Relaxed structures from a DFT study of Pt at the coincidence interface of Cu(111) with Si-terminated 3C-SiC(111)

They can include metastable forms and reference structures, such as a clean host or a free molecule. Learned potentials proposed many of the starting structures, and made any amorphous part.

A slab (C36Cu90PtSi36, net moment 3.8 μB), relaxed in r2SCAN with the first 31 atoms held:
163
Lattice="8.8487 2.1895 0 -6.3205 6.5684 0 0 0 35.41" pbc="T T F"
Si -2.102 2.193 14.074
Si 0.854 2.906 14.081
Si 3.801 3.646 14.077
Si -4.214 4.379 14.081
Si -1.255 5.105 14.096
Si 1.691 5.828 14.074
Si -6.311 6.565 14.053
Si -3.354 7.295 14.074
Si -0.404 8.031 14.081
C 4.23 1.941 14.643
C 2.111 4.127 14.643
C 5.064 4.869 14.643
C 1.278 1.195 14.693
C 7.186 2.686 14.693
C -0.829 3.401 14.708
C -2.944 5.589 14.708
C 0.008 6.327 14.708
C 2.941 7.057 14.693
Cu -1.25 2.238 16.516
Cu -0.014 4.308 16.505
Cu -2.566 4.429 16.505
Cu -3.741 6.535 16.516
Cu 1.226 6.544 16.516
Cu -6.311 6.565 16.517
Cu -1.185 6.579 16.505
Cu 1.317 2.078 16.568
Cu 3.895 2.175 16.596
Cu 6.401 2.278 16.568
Cu 2.481 4.3 16.596
Cu 5.029 4.463 16.596
Cu 3.686 6.581 16.568
Pt 1.27 7.536 4.77
Si 0.827 2.922 6.415
Si 3.822 3.665 6.421
Si -3.357 7.27 6.415
Si 6.751 4.366 6.525
Si -1.248 5.112 6.523
Si 1.666 5.945 6.525
Si 4.635 6.566 6.525
Si -0.303 7.991 6.525
Si 2.452 8.672 6.526
C 1.24 1.181 6.976
C 4.263 1.931 6.978
C 2.105 4.172 6.979
C -0.832 3.401 7.104
C 5.064 4.862 7.114
C -2.941 5.595 7.104
C 7.165 2.695 7.214
C -0.009 6.304 7.217
C 2.981 7.043 7.214
Si 1.259 1.199 8.959
Si 4.241 1.938 8.965
Si -0.832 3.402 9.018
Si 2.111 4.149 8.965
Si 5.064 4.861 9.023
Si -2.94 5.595 9.018
Si 7.17 2.678 9.079
Si 0.005 6.317 9.082
Si 2.964 7.049 9.078
C 2.536 2.427 9.543
C -0.4 1.703 9.637
C 5.476 3.157 9.643
C -2.518 3.892 9.637
C 0.438 4.608 9.645
C 3.376 5.337 9.643
C -4.622 6.09 9.637
C -1.684 6.816 9.645
C 1.274 7.538 9.677
Si -0.405 1.702 11.541
Si 2.538 2.428 11.514
Si 5.48 3.158 11.55
Si -2.52 3.892 11.549
Si 3.375 5.341 11.55
Si -4.623 6.085 11.541
Si 0.435 4.611 11.555
Si -1.678 6.815 11.555
Si 1.272 7.538 11.564
C 3.795 3.64 12.146
C -2.092 2.187 12.154
C 0.858 2.907 12.156
C -4.211 4.381 12.156
C -1.254 5.107 12.171
C 1.691 5.836 12.166
C -6.309 6.567 12.157
C -3.365 7.297 12.153
C -0.409 8.027 12.169
Cu -0.008 1.451 18.612
Cu 2.556 1.459 18.621
Cu 5.099 1.455 18.613
Cu -1.278 3.65 18.587
Cu 1.256 3.618 18.612
Cu 3.802 3.646 18.628
Cu 6.32 3.66 18.622
Cu 0.02 5.813 18.586
Cu 2.532 5.818 18.621
Cu -5.041 5.854 18.612
Cu -2.503 5.855 18.587
Cu 5.052 5.864 18.613
Cu 1.288 8.012 18.613
Cu 1.27 0.726 20.681
Cu -2.523 2.917 20.676
Cu -0.003 2.909 20.672
Cu 2.533 2.911 20.687
Cu 5.068 2.909 20.689
Cu 7.593 2.908 20.682
Cu -3.781 5.114 20.673
Cu -1.256 5.102 20.66
Cu 1.271 5.095 20.674
Cu 3.803 5.105 20.69
Cu -2.513 7.293 20.674
Cu 0.018 7.283 20.672
Cu 2.542 7.291 20.682
Cu -1.261 2.178 22.739
Cu 1.263 2.18 22.743
Cu 3.797 2.179 22.742
Cu 6.33 2.174 22.743
Cu -2.522 4.372 22.733
Cu 0.003 4.37 22.732
Cu 2.533 4.372 22.741
Cu 5.065 4.369 22.742
Cu -3.787 6.562 22.74
Cu -1.257 6.558 22.733
Cu 1.273 6.558 22.739
Cu 3.802 6.564 22.743
Cu 2.534 8.748 22.752
Cu 0.001 1.448 24.815
Cu 2.523 1.448 24.802
Cu 5.057 1.447 24.803
Cu -1.26 3.638 24.797
Cu 1.265 3.642 24.802
Cu 3.795 3.639 24.802
Cu 6.329 3.633 24.803
Cu -5.054 5.831 24.816
Cu -2.527 5.829 24.797
Cu 0.003 5.832 24.799
Cu 2.533 5.837 24.804
Cu 5.062 5.828 24.802
Cu 1.27 8.018 24.817
Cu -2.527 2.899 26.848
Cu -1.263 5.092 26.847
Cu 1.268 5.095 26.849
Cu -2.533 7.283 26.847
Cu 1.243 0.704 26.896
Cu 0 2.896 26.859
Cu 2.53 2.9 26.852
Cu 5.058 2.906 26.853
Cu 7.603 2.89 26.898
Cu -3.798 5.096 26.859
Cu 3.789 5.093 26.853
Cu 0.006 7.286 26.861
Cu 2.531 7.306 26.898
Cu -1.275 2.196 28.87
Cu 1.275 2.197 28.872
Cu 3.784 2.173 28.9
Cu 6.296 2.171 28.873
Cu -2.53 4.368 28.899
Cu -0.003 4.358 28.899
Cu 2.533 4.37 28.901
Cu 5.061 4.355 28.902
Cu 1.251 6.531 28.871
Cu 3.807 6.53 28.873
Cu -3.768 6.551 28.869
Cu -1.258 6.552 28.899

A slab (C36Cu90PtSi36, net moment 6.5 μB), relaxed in r2SCAN with the first 31 atoms held:
163
Lattice="8.8487 2.1895 0 -6.3205 6.5684 0 0 0 35.41" pbc="T T F"
Si -2.102 2.193 14.074
Si 0.854 2.906 14.081
Si 3.801 3.646 14.077
Si -4.214 4.379 14.081
Si -1.255 5.105 14.096
Si 1.691 5.828 14.074
Si -6.311 6.565 14.053
Si -3.354 7.295 14.074
Si -0.404 8.031 14.081
C 4.23 1.941 14.643
C 2.111 4.127 14.643
C 5.064 4.869 14.643
C 1.278 1.195 14.693
C 7.186 2.686 14.693
C -0.829 3.401 14.708
C -2.944 5.589 14.708
C 0.008 6.327 14.708
C 2.941 7.057 14.693
Cu -1.25 2.238 16.516
Cu -0.014 4.308 16.505
Cu -2.566 4.429 16.505
Cu -3.741 6.535 16.516
Cu 1.226 6.544 16.516
Cu -6.311 6.565 16.517
Cu -1.185 6.579 16.505
Cu 1.317 2.078 16.568
Cu 3.895 2.175 16.596
Cu 6.401 2.278 16.568
Cu 2.481 4.3 16.596
Cu 5.029 4.463 16.596
Cu 3.686 6.581 16.568
Si -2.099 2.188 6.505
Si 0.851 2.918 6.505
Si 3.801 3.646 6.503
Si -4.202 4.375 6.505
Si -1.255 5.105 6.501
Si 1.694 5.833 6.505
Si -6.311 6.565 6.502
Si -3.36 7.295 6.505
Si -0.414 8.023 6.505
C 1.273 1.213 7.109
C 4.223 1.943 7.118
C 7.172 2.672 7.109
C -0.834 3.403 7.114
C 2.116 4.132 7.118
C 5.065 4.862 7.118
C -2.94 5.592 7.114
C 0.009 6.321 7.114
C 2.959 7.051 7.109
Si 1.274 1.213 9.018
Si 4.223 1.943 9.024
Si 7.171 2.673 9.018
Si -0.835 3.403 9.023
Si 2.115 4.131 9.024
Si 5.065 4.863 9.024
Si -2.939 5.592 9.023
Si 0.009 6.32 9.023
Si 2.959 7.051 9.018
C -0.412 1.699 9.636
C 2.536 2.427 9.643
C 5.489 3.159 9.643
C -2.519 3.891 9.647
C 0.429 4.618 9.647
C 3.378 5.35 9.643
C -4.627 6.079 9.636
C -1.675 6.807 9.647
C 1.274 7.538 9.636
Si -0.412 1.7 11.538
Si 2.538 2.428 11.547
Si 5.488 3.161 11.547
Si 3.378 5.349 11.547
Si -4.625 6.078 11.538
Si 1.272 7.538 11.538
Si -2.521 3.892 11.552
Si 0.429 4.616 11.552
Si -1.673 6.808 11.552
C -2.092 2.188 12.164
C 0.85 2.909 12.166
C 3.801 3.646 12.157
C -4.21 4.381 12.166
C -1.255 5.105 12.182
C 1.69 5.839 12.164
C -6.311 6.565 12.154
C -3.363 7.289 12.164
C -0.405 8.026 12.166
Cu -0.008 1.45 18.611
Cu 2.556 1.458 18.622
Cu 5.098 1.455 18.615
Cu -1.278 3.65 18.586
Cu 1.257 3.618 18.612
Cu 3.803 3.645 18.629
Cu 6.319 3.66 18.622
Cu 0.019 5.814 18.588
Cu 2.531 5.817 18.62
Cu -5.044 5.852 18.612
Cu -2.505 5.855 18.587
Cu 5.051 5.864 18.613
Cu 1.287 8.011 18.613
Cu 1.269 0.725 20.678
Cu -2.526 2.92 20.674
Cu -0.004 2.909 20.669
Cu 2.534 2.91 20.687
Cu 5.067 2.91 20.692
Cu 7.59 2.908 20.681
Cu -3.784 5.115 20.673
Cu -1.257 5.105 20.66
Cu 1.27 5.094 20.673
Cu 3.802 5.105 20.688
Cu -2.513 7.293 20.678
Cu 0.016 7.285 20.677
Cu 2.537 7.289 20.681
Cu -1.266 2.181 22.734
Cu 1.264 2.179 22.736
Cu 3.798 2.18 22.748
Cu 6.327 2.177 22.749
Cu -2.528 4.379 22.734
Cu 0 4.37 22.73
Cu 2.536 4.371 22.739
Cu 5.064 4.372 22.743
Cu -3.789 6.565 22.741
Cu -1.257 6.559 22.744
Cu 1.268 6.553 22.741
Cu 3.798 6.563 22.739
Cu 2.53 8.743 22.743
Cu -0.003 1.429 24.78
Cu 2.531 1.453 24.81
Cu 5.057 1.451 24.82
Cu 3.802 3.642 24.811
Cu 6.319 3.637 24.811
Cu -1.284 3.653 24.779
Cu 1.283 3.652 24.781
Cu -5.055 5.828 24.806
Cu -2.532 5.84 24.811
Cu -0.001 5.832 24.81
Cu 2.532 5.832 24.806
Cu 5.053 5.833 24.805
Cu 1.261 8.009 24.814
Cu 1.28 0.68 26.879
Cu -2.574 2.905 26.88
Pt -0.005 2.905 26.894
Cu 2.567 2.904 26.882
Cu 5.053 2.901 26.884
Cu 7.558 2.867 26.882
Cu -3.796 5.095 26.873
Cu -1.288 5.132 26.881
Cu 1.283 5.13 26.88
Cu 3.791 5.096 26.875
Cu -2.529 7.286 26.884
Cu -0.007 7.284 26.884
Cu 2.529 7.281 26.874
Cu 3.793 2.171 28.943
Cu 6.312 2.172 28.944
Cu -2.538 4.364 28.934
Cu 2.531 4.37 28.936
Cu 5.043 4.36 28.938
Cu -3.787 6.546 28.936
Cu -1.266 6.558 28.944
Cu 1.264 6.564 28.937
Cu 3.791 6.553 28.919
Cu 2.528 8.735 28.933
Cu -1.303 2.154 28.973
Cu 1.295 2.154 28.972
Cu -0.001 4.405 28.974
